We ran HSE06 hybrid DFT on In replacing Sn (In_Sn) (site 1 of 2) in SnSi3C2Ge2 [Pm, No. 6] (1 in 4) (remark: doubtful: it includes the strain energy of another functional's geometry) and found that its substitution energy is -0.06 eV.
We ran HSE06 hybrid DFT on N replacing O (N_O) (next to 1 Mn) in MnRuSr4O8 [Cmmm, No. 65] (1 in 16) (remark: not the ground state; doubtful: it includes the strain energy of another functional's geometry) and found that its substitution energy is 4.76 eV.
When the (100) surface of Nb6WRh [I4/mmm] (6.8 Å film) is calculated with HSE12, the work function is 4.49 eV.
We ran vdW-DF2 on Ag replacing Cu (Ag_Cu) in Cu2Hf [P6/mmm, No. 191] (1 in 24) (remark: doubtful: it includes the strain energy of another functional's geometry) and found that its substitution energy is 0.60 eV.
When Y4SiAs2Se(100) [I-4m2, No. 119] (14.3 Å film) is calculated with HSE06 hybrid DFT, the density of states within about 0.2 eV of the Fermi level is 0.085 states/eV per atom.
When a neutral Sc vacancy in Y2ScCu3 [P4/mmm] (24-atom cell) is calculated with DFT (PBEsol), the density of states within about 0.4 eV of the Fermi level is 0.765 states/eV per atom.
When Mg2LaAu4Zn [R-3m] is calculated with HSEsol, the density of states within about 0.2 eV of the Fermi level is 0.415 states/eV per atom.
When AlB2-type YB2(10-11) (15.9 Å film) is calculated with r2SCAN+D3(BJ), the work function is 3.20 eV.
We ran HSE06 hybrid DFT on a film with its surfaces parallel to the (110) planes of In3Hf5 (about 11 Å thick ({100} on the underlying cubic axes), with Mg for the outermost In) and found that its density of states within about 0.2 eV of the Fermi level is 0.839 states/eV per atom.
We ran r2SCAN meta-GGA on KMg4Bi3 [R-3m] and found that its lattice constant a is 4.819 Å, its lattice constant c is 38.29 Å, its density is 4.937 g/cm³, its mean distance to the nearest neighbour is 2.960 Å and its mean distance from Mg to its 4 nearest neighbours is 2.981 Å.
We ran HSE06 hybrid DFT on Pt replacing Ag (Pt_Ag) (14-fold site) in Ag3ZrSc4 [P4/mmm, No. 123] (1 in 12) and found that its density of states within about 0.4 eV of the Fermi level is 0.754 states/eV per atom.
We ran r2SCAN meta-GGA on Al2CuAsSe2(100) [I-4m2, No. 119] (3.9 Å film) and found that its surface energy is 0.52 J/m².